1. PtTeSe4 [C2/m, monoclinic]: r²SCAN+rVV10 shifted to the HSE06 gap principal refractive index at 589 nm (23° from a) 4.73, b-axis refractive index at 589 nm 5.36, refractive index (589 nm, 12° from c) 5.28
2. C3H4N4Na2O7 [C2/c, monoclinic]: r²SCAN+rVV10 shifted to the HSE06 gap b-axis refractive index at 589 nm 1.59, nc(589 nm) 1.95, index of refraction for 589 nm light polarized perpendicular to the bc-plane 2.48